Crystal & Symmetry & Theory & Remark & E_form [eV per atom] \\
\hline
Al5Ge & #65 & DFT-PBEsol & - & 0.0 \\
InCdGaF6 & #149 & DFT-r2SCAN & - & -2.5 \\
WVSi2 & P-6m2 & DFT-r2SCAN & - & -0.1 \\
AuSn2In & #139 & PET-OMAD-S (machine-learned potential) & doubtful: it relaxed to a cell whose proportions differ from the given one's by over 8% & 0.0 \\